stepped Si(001)-(2×1) with nonrebonded SB steps, H-terminated except at the reaction site, reaction Ga(CH3)3(g) → Ga(CH3)2* + CH3* (dissociative adsorption) at two neighbouring atoms of a step's edge (bare Si and bare Si), cell cross-section 4.73 nm² parallel to the surface / r²SCAN+rVV10 (remark: not checked against measurements; its electronic state is in doubt) / adsorption energy before reaction (negative if bound): -0.47 eV
anatase-phase TiO$_{2}$(101) after fluorination, with 5.2 nm⁻² terminal F and 5.2 nm⁻² bridging F, etch step *TiF2 + HCl(g) → *TiF2-Cl + H (on 1 O) (HCl splitting its H-Cl bond), computational cell spanning 1.16 nm² in the surface plane / rev-vdW-DF2//r²SCAN+rVV10 (remark: not checked against measurements) / adsorption energy before reaction (negative if bound): -0.16 eV / reaction energy (from the separated reactants to the product): 1.05 eV / energy of the same dissociation (from the separated reactants to its lowest product found, which may be bonded otherwise than in the equation): 0.83 eV
TiN(111), with a full layer of NH in the places of the next N, reaction N-TiBr3* + NH3 → N-TiBr2(NH2)* + HBr (co-reactant's ligand exchange; following N-H* + TiBr4 → N-TiBr3* + HBr; the grafted Ti is bonded to one N and two NH of the surface), 0.93 nm² cell / rev-vdW-DF2//r²SCAN+rVV10 (remark: not checked against measurements) / adsorption energy before reaction (negative if bound): -0.67 eV / reaction energy (from the separated reactants to the separated products): 1.16 eV / reaction energy (from the separated reactants to the separated products, at the best site found): 0.94 eV / reaction energy (from the separated reactants to the adsorbed products, before desorption): 0.93 eV / desorption energy of the gaseous product: 0.23 eV
α-AlF3(01-12) at its fivefold site, ligand transfer F* + SiHCl(CH3)2 → H* + SiFCl(CH3)2, which hands H to a top Al atom (originally bonded to 5 F), 1.92 nm² cell / HSE06-D3(BJ)//r²SCAN+rVV10 (remark: not checked against measurements) / adsorption energy before reaction (negative if bound): -1.04 eV / reaction energy (from the separated reactants to the separated products): 0.83 eV / reaction energy (from the separated reactants to the adsorbed products, before desorption): 1.03 eV
bare GaAs(110), reaction PH2C(CH3)3(g) → PHC(CH3)3* + H* (dissociative adsorption; PHC(CH3)3 goes to the Ga atom and H to the As atom) at two bonded surface atoms (bare Ga and bare As), cell cross-section 1.35 nm² parallel to the surface / RPBE//r²SCAN+rVV10 (remark: not checked against measurements) / adsorption energy before reaction (negative if bound): -0.23 eV / reaction energy (from the separated reactants to the product): 0.31 eV
H-covered Ge(100)-(2×1) at 1 ML (one H per dimer atom), reaction Ge-H* + Ti(OiPr)4 → Ge-Ti(OiPr)3* + iPrOH (ligand exchange on a hydrogen-ended surface), cell cross-section 1.28 nm² parallel to the surface / rev-vdW-DF2//r²SCAN+rVV10 (remark: not checked against measurements) / adsorption energy before reaction (negative if bound): -0.74 eV / reaction energy (from the separated reactants to the separated products): 0.09 eV / reaction energy (from the separated reactants to the adsorbed products, before desorption): -0.34 eV / desorption energy of the gaseous product: 0.42 eV
hydroxylated wurtzite ZnO(10-10), with 3.0 terminal OH, 3.0 bridging OH and 3.0 H2O per nm², reaction O-H* + MoO2Cl2 → O-MoO2Cl* + HCl (first ligand exchange), calculated in a cell of 1.34 square nanometers / rev-vdW-DF2//r²SCAN+rVV10 (remark: not checked against measurements; includes a rearrangement of the surface; other bonds change too) / adsorption energy before reaction (negative if bound): -1.05 eV
alpha-cristobalite SiO$_{2}$ (101) surface, single silanol coverage 4.9 /nm², reaction O-WF5* + BH3 → O-WHF4* + BH2F (ligand swap with a co-reactant; following O-H* + WF6 → O-WF5* + HF; the grafted W is bonded to one O of the surface), cell cross-section 1.63 nm² parallel to the surface / rev-vdW-DF2//r²SCAN+rVV10 (remark: not checked against measurements) / adsorption energy before reaction (negative if bound): -0.87 eV / reaction energy (from the separated reactants to the separated products): 0.22 eV / reaction energy (from the separated reactants to the separated products, at the best site found): 0.16 eV / reaction energy (from the separated reactants to the adsorbed products, before desorption): -0.29 eV / desorption energy of the gaseous product: 0.51 eV